rutile tin(IV) oxide (P4₂/mnm), temperature: 1200
functional: PET-MAD corrected by r2SCAN
CTE anisotropy Δα (max − min over a, b and c) between 300 K and 1200 K, from MD using a DFT-corrected force field: 0.4 ppm/K
magnitude of the mean linear thermal expansion coefficient from 300 to 1200 K: 6.5 ppm/K

cobalt orthoarsenate (P2₁/c), temperature: 1200
functional: PET-OMat corrected by r2SCAN+U
CTE anisotropy Δα (max − min over a, b and c) between 300 K and 1200 K, from MD using a DFT-corrected force field: 3.7 ppm/K
magnitude of the mean linear thermal expansion coefficient from 300 to 1200 K: 13.7 ppm/K